a-InGaZnO₄, O atom (neighbours Ga at 1.86 Å (which has 4 O), Ga at 1.87 Å (4 O), Ga at 2.05 Å (5 O), Zn at 2.17 Å (4 O)), defect-free, melt-quenched sample 7, broadened by 1 eV, energy scale aligned to the experimental peak of ZnO
functional: LAK with a full core hole on r2SCAN geometries
remark: not checked against measurements; a learned potential made the glass
cross-section at the top of the only O K-edge NEXAFS peak: 1.15 Mb

Si(110), each top Si atom capped by one H, after adsorption of 1.6 HF nm⁻², 1.25 nm² supercell
functional: r2SCAN+rVV10
remark: a rebuilt layer, which a real surface needn't reach; this method missed its lab check on level shifts
E_v of the slab's upper half relative to E_vac: -5.22 eV
E_LUMO − E_vac for the upper half of the slab: -3.94 eV

TiCl₄ adsorption on fluorinated monoclinic HfO₂(001), bridging F coverage 7.6 nm⁻², molecular adsorption, coverage 0.95 nm⁻²
functional: rev-vdW-DF2//r2SCAN+rVV10
remark: not checked against measurements; one of several forms of this termination; the surface is metastable, as it has a lower form
E_ads (negative for stable adsorption): -1.66 eV

loss of one I atom from adsorbed Al(C₂H₅)I₂ to the surface, forming Al(C₂H₅)I* and I*, on Al-terminated Al₃Ta(110)
functional: harmonic transition-state theory on rev-vdW-DF2
remark: this method missed its lab check on barriers
log10 k_fwd (s⁻¹) at 200 °C: 9.3
log10 k_fwd (s⁻¹) at 300 °C: 9.9
log10 k_fwd (s⁻¹) at 400 °C: 10.3
base-10 logarithm of the per-site reverse rate constant in s⁻¹ at 300 °C and unit coverages: 11.6
log10 of the fraction of gas-phase collisions with the surface that lead to reaction at 300 °C: 0.0

amorphous SiO₂ with a surface OH density of 4.1 nm⁻², band of the bend of OH bonded to Si (mixed with the Si-O stretch of OH bonded to Si; the lower in wavenumber of 2 such; one mode per cell) at the reacting site before the step O-H* + O-SiCl3* → (O)2SiCl2* + HCl (earlier: SiCl4 binds at O-H and loses Cl as HCl), 1.5 nm² surface cell
functional: PBEsol
remark: such values missed their lab check in r2SCAN+rVV10; one small patch, and a learned potential made the glass
harmonic wavenumber: 972 cm-1

an isolated pair of neutral Be and Rb atoms, lowest electronic state found, head-on collision, by centre-of-mass energy
functional: scalar-relativistic LDA
remark: not checked against measurements
distance of closest approach r_0 at E = 1 eV: 2.277 Å
distance of closest approach r_0 at E = 3 eV: 1.860 Å
distance of closest approach r_0 at E = 10 eV: 1.400 Å
distance of closest approach r_0 at E = 30 eV: 1.089 Å
distance of closest approach r_0 at E = 100 eV: 0.781 Å
distance of closest approach r_0 at E = 300 eV: 0.537 Å

cubic PtAg₃ (Pm3̄m, No. 221)
functional: TASK
remark: not checked against measurements
specific Sharvin conductance, (001) plane: 0.692 ×10¹⁵ S/m²
specific Sharvin conductance, (110) plane: 0.723 ×10¹⁵ S/m²
specific Sharvin conductance, (111) plane: 0.707 ×10¹⁵ S/m²
⟨G/A⟩ in the ballistic limit, averaged over all plane normals: 0.701 ×10¹⁵ S/m²

rupture of the Si–N linkage upon H₂F₃⁻ attack on SiF₃–NHSiH₃ (a molecular model of silicon nitride) in aqueous media, 3 additional explicit water molecules, 1 M etchant, associative mechanism
functional: r2SCAN-D4/SMD//B3LYP-D4
remark: this method missed its lab check; the change with temperature is unreliable; ωB97M-V's Si-N barriers are far below those from measured etch rates
decadic logarithm of the Eyring–Polanyi rate per bond in s⁻¹ at 80 °C with etchant at 1 mol dm⁻³: 7.3

an O vacancy near the interface of Al2O3 on GaN(0001), 4.7 Å into the amorphous Al2O3 from interface 2, the N face, (000-1), of GaN against Al2O3, at a site bonded to 3 Al
functional: HISS
remark: one site in one model; shallow levels aren't counted; includes a wider rearrangement of the stack; a lower structure may be missing
q(E_F = E_VBM), GaN: 2 e
stable charge state at the CBM of GaN: 0.00 e

wurtzite AlN (P6₃mc, No. 186), Hᵢ, charge +1, atom: Al with 4 N at 1.83 to 2.09 Å and 3 Al at 2.59 Å, 2.0 Å from the defect
functional: r2SCAN ΔSCF
remark: such values missed their lab check, which had only other elements
Al 2p core-electron binding energy shift (ΔCEBE) relative to the pristine lattice: 0.92 eV
initial-state contribution to the Al 2p core-level shift relative to the perfect crystal: 0.96 eV
final-state relaxation contribution to the Al 2p BE shift from the perfect-lattice value: -0.04 eV

pair of neutral As and Cs atoms in vacuum, lowest electronic state found, interaction energy divided by the bare nuclear Coulomb repulsion
functional: scalar-relativistic r2SCAN
remark: not checked against measurements
screening function at r = 2.2 Å: 0.000121
screening function at r = 2.4 Å: 3.89e-05
screening function at r = 2.6 Å: -5.33e-05
screening function at r = 2.8 Å: -0.000111

the gas-phase dissociative electron attachment e⁻ + Htriaz → CH3CHNNNHCH(CH3)2 + CH3⁻, parent molecule: 1,3-diisopropyltriazene
functional: r2SCAN-D4//ωB97X-D3(BJ)
remark: not checked against measurements
thermochemical reaction threshold ΔE(0 K): 2.72 eV

TiN(111), with a full layer of O in the places of the next N, and H on one O in three, etch step *Ti + *OH + HCl(g) → *Ti-Cl + H2O(g) (HCl turning OH into H2O), 0.93 nm² supercell
functional: r2SCAN+rVV10
remark: not checked against measurements; a better way to the gas may need less; a surface atom is also pulled from its site
desorption energy of the volatile product: 0.90 eV

2H-WS₂, Al_W
functional: r2SCAN+rVV10 with HSE06 band edges
remark: a lower state may be missing; the carriers may be the host's own; this method missed its lab check
acceptor level (-/0) above E_v: 0.37 eV
acceptor level (-/0) below E_c: 1.21 eV
double acceptor level (2-/-) above E_v: 0.97 eV
double acceptor level (2-/-) below E_c: 0.61 eV

β-Si₃N₄, As_N, RTA, T = 300 K, off-center As_N⁰ on 6h, n_def = 1×10^20 cm^-3
functional: HSE06 (partly with r2SCAN force constants) + T-matrix and Boltzmann transport
remark: the same calculation in r2SCAN missed its lab check; may not be converged in the phonon mesh; this method makes the pure crystal's conductivity far too high
phonon frequency at 50% thermal conductivity accumulation: 3.2 THz
phonon mean free path ℓ at which the normalised accumulated κ is 50%: 140 nm

reaction PhEt* → cyclo[C(CHCH3)CHCHCHCHCH]* + H* on Ru(0001), PhEt: ethylbenzene
functional: r2SCAN+rVV10//rev-vdW-DF2
remark: not checked against measurements
ΔE_rxn (species adsorbed separately): -0.72 eV

unsupported 8-cation-layer (101) slab cleaved from ferroelectric o-Hf₀.₅Zr₀.₅O₂ (Pca21), c as the polar axis, Hf layers alternating with Zr layers, 37 Å² surface cell with 2 H⁺ bound to the negative side and 2 OH⁻ to the positive side
functional: LDA on r2SCAN+rVV10 geometries
remark: not checked against measurements
energy of the parent bulk crystal relative to the bulk monoclinic (P21/c) phase: 43.3 meV per cation

gaseous RhH2F, name: fluorodihydridorhodium
functional: B2GP-PLYP-D3(BJ)//ωB97X-D3(BJ)
remark: not checked against measurements; a species has a lower, rearranged form; a ground state's spin is unsure
adiabatic IP (cation undergoes rearrangement): 9.38 eV

surface reaction SiH₃SiH₂SiH₂(a) → SiH₃SiH₂(a) + SiH₂(a) on (Sc,Si)-terminated ScSi(010) in the c < a < b axis convention
functional: rev-vdW-DF2
remark: not checked against measurements; the program warned about an electronic state
ΔE_rxn (species adsorbed separately): -0.50 eV

Y on Si's site in a stack of amorphous SiO2 between Ru(0001) electrodes with 1.1 more O per nm², 2.6 Å from the electrode's outer plane at interface 1, at a site bonded to 4 O, 10.5×10¹³ per cm²
functional: r2SCAN
remark: one site in one model; not checked against measurements
formation energy at the electrode's Fermi level (against hcp Y and Si): -1.64 eV

amorphous In-Ga-Zn oxide (In:Ga:Zn = 1:3:6), O atom (neighbours Ga at 1.84 Å (which has 4 O), Zn at 1.94 Å (5 O), Zn at 2.31 Å (5 O), In at 2.34 Å (6 O)), defect-free, quenched sample 1, 1 eV broadening, energy scale calibrated to ZnO's measured peak
functional: r2SCAN with half a core hole
remark: not checked against measurements; a learned potential made the glass
O K-edge σ_abs at peak 1 of 4: 1.04 Mb
O K-edge absorption cross section at the 2nd of 4 peaks: 0.84 Mb
σ_peak (O K-edge XAS, peak 3 of 4): 0.86 Mb
oxygen K-edge X-ray absorption cross section at peak 4 of 4: 0.57 Mb

bare W(100) surface, one impact of a neutral 25 eV He atom, normal incidence, impact parameters 0.81 Å to top-layer W and 1.67 Å to W at depth 1.5 Å, slab at 0 K, depth measured from the topmost host atom, positive inward
functional: r2SCAN molecular dynamics
remark: one trajectory, not a mean
nearest-neighbor distance d_NN of the projectile at 0.4 fs: 3.52 Å
nearest-neighbor distance d_NN of the projectile at 2.2 fs: 2.89 Å
nearest-neighbor distance d_NN of the projectile at 4.1 fs: 2.27 Å
nearest-neighbor distance d_NN of the projectile at 6 fs: 1.68 Å
nearest-neighbor distance d_NN of the projectile at 8 fs: 1.19 Å
nearest-neighbor distance d_NN of the projectile at 10.5 fs: 1.34 Å

gaseous TaO2Br⁺, doublet, cation of: bromodioxotantalum
functional: ωB97X-D3(BJ)
harmonic wave number ν̃ of vibration 1 of 6 in order of increasing energy: 145 cm-1
harmonic wave number ν̃ of vibration 2 of 6 in order of increasing energy: 178 cm-1
harmonic wave number ν̃ of vibration 3 of 6 in order of increasing energy: 218 cm-1
harmonic wave number ν̃ of vibration 4 of 6 in order of increasing energy: 329 cm-1
harmonic wave number ν̃ of vibration 5 of 6 in order of increasing energy: 615 cm-1
harmonic wave number ν̃ of vibration 6 of 6 in order of increasing energy: 1032 cm-1

amorphous organosilicate dielectric (SiCOH) averaging 0.67 methyl groups per silicon atom (simulated as Si₂₇C₁₈O₄₅H₅₄), reaction Si-O + H2O → Si-OH + H-O of one molecule with one Si-O bond, site selected as typical, Si–O distance 1.62 Å, first shell of 3 O and 1 C for the attacked Si and 2 Si for the leaving O, Si–O–Si = 150°
functional: rev-vdW-DF2 on r2SCAN+rVV10 geometries
remark: not checked against measurements; the glass is a bond-switching model
pre-reaction complex (PRC) formation energy from the free gas molecule and the empty glass host: -0.22 eV

Hf on Zr's site in free-standing monolayer 1T-ZrSe2
functional: HSE06
remark: the defect holds the carrier little better than the perfect sheet does; such values missed their lab check
transition level (0/2+) above E_v: -0.47 eV
transition level (0/2+) below E_c: 1.68 eV
(+2/0) transition level referenced to vacuum: -6.65 eV

splitting of surface-bound CH₃NH₂ into surface-bound CH₂NH₂ and one hydrogen adatom on the silicon/titanium-terminated (131) face of C54 TiSi₂ (a-axis shortest, c-axis longest)
functional: optB88-vdW//rev-vdW-DF2
remark: not checked against measurements
ΔE_rxn (species adsorbed separately): 0.41 eV

aq. reaction producing SiF(OH)(PH₂)(SiH₃) + H₂ from HF + SiH(OH)(PH₂)(SiH₃), 1 M in pure H2O, no dissociation, no explicit solvent waters
functional: LC-ωPBE-D3(BJ)/SMD//B3LYP-D4
remark: checked against only a few measurements; the continuum hydrates HF too weakly
ΔG of reaction (25 °C): -108.1 kJ/mol

LaNiZn (P-62m), r2SCAN structure
functional: LAK + Boltzmann transport with a constant mean free path
remark: the same calculation in r2SCAN missed its lab check
ordinary R_H (B ∥ a, B → 0, 295 K): -1.56 ×10⁻¹⁰ m³/C
ordinary weak-field Hall coefficient at 295 K with the field along the c axis (negative for electron-like carriers): 1.90 ×10⁻¹⁰ m³/C
ordinary R_H at 295 K (low-field limit, directional average, negative if electron-like): -0.411 ×10⁻¹⁰ m³/C

gas-phase fragmentation of precursor ion Co(SiH₃)(CO)₄⁺ to product ion Co(CO)₄⁺ and neutral SiH₃
functional: ωB97M-V//ωB97X-D3(BJ)
remark: not checked against measurements; far from the other functionals; the double hybrid and the other functionals disagree; a ground state's spin is unsure
dissociation energy D_0: 1.70 eV

polar orthorhombic (space group No. 29) Hf₀.₅Zr₀.₅O₂ co-substituted with La (3.12% of cation sites) and Sc (3.12% of cation sites) plus compensating O-site vacancies (1.56% of O sites), σ = 0, Hf₁₅Zr₁₅LaScO₆₃ SQS (one configuration), monodomain, direction 1 = longest axis, direction 3 = +P defined from the fluorite structure
functional: r2SCAN+rVV10
remark: not checked against measurements
C44: 89 GPa
C55: 86 GPa
C66: 119 GPa

the gas-phase dissociative ionization e⁻ + PH2I → PHI + H⁺ + 2 e⁻
functional: CCSD(T)//ωB97X-D3(BJ)
remark: not checked against measurements
thermochemical reaction threshold ΔE(0 K): 16.85 eV

clean a-Al₂O₃ surface, reaction MoCl5 → MoCl4* + Cl* at a full inhibitor layer of (dimethylamino)trimethylsilane (bound by SiMe3(NMe2) → SiC4H12N* + CH3*; 0.9 per nm²), 1.11 nm² slab cell, gas phase at 10 Pa
functional: transition-state theory on optB88-vdW//r2SCAN+rVV10
remark: not checked against measurements; an unconfirmed saddle; one patch of a glass that a learned potential made; with estimated vibrations
Arrhenius parameter E_a for the rate constant from the adsorbed state at 400 °C: 0.65 eV
log10 of the first-order rate constant for reaction of the adsorbed species, in s⁻¹, at 400 °C: 8.3
log10(k_rev/s⁻¹) at 400 °C: 8.9
log10 of the forward turnover frequency in s⁻¹ at 400 °C, neglecting the reverse reaction: 4.1